formula & space group & case & theory & remark & result \\
\hline
Ga$_{2}$Au$_{2}$Sr & P4/nmm & geometry optimized at the r²SCAN level & r2SCAN with spin–orbit coupling + Boltzmann transport with a constant mean free path & the same calculation in r2SCAN missed its lab check; the mean Hall coefficient's sign depends on the scattering that is assumed; so anisotropic that a polycrystal's value can lie far from the mean & 295 K ordinary Hall coeff. (low field, B along a, − for electrons, + for holes) 1.49 ×10⁻¹⁰ m³/C; low-field ordinary Hall coefficient R$_{H}$ at 295 K for B ∥ c -0.521 ×10⁻¹⁰ m³/C; direction-averaged ordinary low-field Hall coefficient R$_{H}$ at 295 K (negative for electrons) 0.822 ×10⁻¹⁰ m³/C \\
wurtzite ZnO & - & substitutional tin on the zinc site paired with substitutional fluorine on the oxygen site, charge +1, atom: Sn with 3 O at 2.09 to 2.10 Å, part of the defect & PBEsol ΔSCF on r2SCAN geometries & such values missed their lab check, which had only other elements & ΔE$_{B}$(Sn 3d) relative to Sn_Zn (q = +2) -1.48 eV \\
gas-phase reaction ScCp2(OEt) → ScCp2 + OEt & - & - & a collision-limit estimate on PBE0-D3(BJ) & not checked against measurements & log₁₀ of the upper-bound high-pressure-limit rate coefficient in s⁻¹ at 200 °C -25.7; log₁₀ of the upper-bound high-pressure-limit rate coefficient in s⁻¹ at 300 °C -17.7; log₁₀ of the upper-bound high-pressure-limit rate coefficient in s⁻¹ at 400 °C -12.1 \\
densified glassy SiO$_{2}$ & - & one HCl molecule, min.-energy site, 1 cell, d(center–nearest atom) = 2.38 Å in pristine glass, min. contact d(H···O) = 1.89 Å & PBE0-D3(BJ) on r2SCAN+rVV10 geometries & not checked against measurements; the glass is a bond-switching model; for the intact gas, which may also react with the glass & solution energy (relative to the free gas, negative if bound) 0.27 eV \\
Cl substituting for Sc at the Al$_{3}$Sc(111)/N-terminated WC-type TaN(0001) coincidence interface & - & one solute atom per 0.87 nm², with TaN strained -1.6% and -1.6% to fit a 1:4 surface-cell match at 0° rotation & r2SCAN & this method missed its lab check; an idealized interface, with no sites tried inside the TaN; the conductor would break within itself first; the fracture surfaces are metastable & effect of solute on work of separation, per solute atom, Rice-Wang (positive = cohesion-enhancing, negative = embrittling), Al$_{3}$Sc-side fracture surface carrying the solute -2.06 eV; shift in the work of separation per unit interface area due to segregation, for cleavage leaving the solute on Al$_{3}$Sc -0.38 J m-2 \\
Si(100)-(2×1), with one H on each dimer atom & - & reaction Si-H* + Ge2H6 → Si-GeH2(GeH3)* + H2, 1.18 nm² cell & ωB97M-V//r2SCAN+rVV10 & r2SCAN+rVV10 missed its lab check on barriers & activation energy from the adsorbed state 2.90 eV; saddle-point energy relative to the isolated reactants 2.40 eV \\
clean (-111)-oriented monoclinic ZrO$_{2}$ surface & - & surface Zr atom (bonded to 6 O, and to Xe of the adsorbate; 1.2 Å below the adsorbate-free surface's top heavy atom) beside reacted XeF2 (split into Xe (on Zr) and 2 × F (on Zr)), at a coverage of 0.75/nm² & r2SCAN ΔSCF on r2SCAN+rVV10 geometries & its lab check passed, but had no case like this; its calibration, in a metal, may not carry over; other products may be lower; less sure for a transition metal in a compound & E$_{B}$(Zr 3d5/2) (adsorbate-free surface E$_{vac}$ = 0, calibrated to one experimental line) 186.83 eV \\
zinc-blende GaAs & - & titanium at an interstitial site, lowest formation energy configuration for each q & HSE06 & - & lowest principal value of the defect elastic dipole, q = +2, Fermi energy at the valence-band maximum (expansion positive) 6.9 eV; intermediate principal component of the defect elastic dipole in charge state +2, Fermi energy at the valence-band maximum, positive for a defect that expands the host 6.9 eV; largest elastic dipole eigenvalue at charge +2, Fermi energy at the valence-band maximum (positive if the lattice expands) 7.8 eV \\